- Zr₂IrCo (R3̄m, no. 166), neutral Zr vacancy defect, 32-site supercell: r²SCAN average outward movement of the atoms coordinating the defect site 0.129 angstrom, max. displacement of host atoms 0.161 angstrom
- CuMnGaS₃ (P1, no. 1), neutral S vacancy defect (next to 1 Cu, 1 Ga and 2 Mn), 36-site supercell, all Δμ = 0 relative to the elemental phases: GGA-PBEsol formation energy E_f 3.10 eV
- hexagonal K3Bi (P63/mmc), Se substituting for Bi, 1 in 6: LDA (remark: doubtful) total magnetization of the cell 0.003 μB, max. atomic spin moment ms 0.000 μB
- Ga₃Al₅N₇P (P3m1, no. 156), substitutional Si impurity at the Al site (site 2 of 5), 1 out of 15: HSE theoretical energy gap between occupied and unoccupied states 0.000 eV
- Cu₂Al, (101̄0)-oriented film, ≈11-Å-thick layer, film plane {211} in the underlying cubic frame, outermost Al exchanged for Pt: HSE E_vac − EF 4.83 eV
- InSb5Te9 (P3m1), neutral Te vacancy (site 5 of 9), 45-atom cell, from the pure elements: LDA formation energy E_f 1.53 eV
- KGaSe₂ (C2/c, no. 15): PET-OMat-S+D3(BJ) (machine-learned potential) ΔHf -0.93 eV per atom
- hexagonal-diamond Ge, Cl on a lattice site, 1 out of 36: r²SCAN theoretical energy gap between occupied and unoccupied states 0.000 eV
- Pt₂NiZn(100) surface (I4/mmm, no. 139), film thickness 9.7 Å: GGA-PBEsol E_vac − EF 5.18 eV
- Sr₂Sb₂Te, (101)-oriented film, ~12 Å thick, indexed on the ordered crystal's axes, outermost Sb replaced by Bi: HSE CBM depth below vacuum 2.23 eV
- BaAgCuSe₂ (Cmme, no. 67): LDA cell volume per atom 22.5 Å³ per atom
- Y₆RhTe₂ (P31m, no. 157), neutral Y antisite on the Te site, 27-site supercell: GGA-PBEsol DOS within ~0.4 eV of EF 0.996 states/eV per atom